Computed values

| compound | case | theory | remark | result |
|---|---|---|---|---|
| gaseous BH2Br | 10 Pa in 100 Pa of N2 | unimolecular rate theory on ωB97M(2)//PBE0-D3(BJ) | the same calculation in ωB97M-V missed its lab check on main-group rates | log10 of the total unimolecular decomposition rate constant in s⁻¹ at 100 °C, one-step channels -42.5; log10 of the total unimolecular decomposition rate constant in s⁻¹ at 200 °C, one-step channels -31.1; log10 of the total unimolecular decomposition rate constant in s⁻¹ at 300 °C, one-step channels -23.7; log10 of the total unimolecular decomposition rate constant in s⁻¹ at 400 °C, one-step channels -18.5 |
| glassy InGaZnO4 | O atom (bonded to 1 In and 3 Ga at 1.85 to 2.17 Å), defect-free, quenched sample 5 | DFT-r2SCAN | such values missed their lab check; a learned potential made the glass; the sign means little, as η is near 1 | oxygen-17 quadrupolar coupling C_Q -2.92 MHz; EFG asymmetry parameter η 0.99 |